DFT results

- initially clean diamond(100)-(2×1) with symmetric dimers after adsorption of 7.9 Cl atoms per nm², removal of one surface atom as CCl4(g), 1.01 nm² cell: rev-vdW-DF2//r2SCAN+rVV10 (remark: not checked against measurements; an upper bound; r2SCAN+rVV10's magnetism here may be an artefact) ΔE_rem (minimum over sites found, any ligands supplied by the surface) 9.98 eV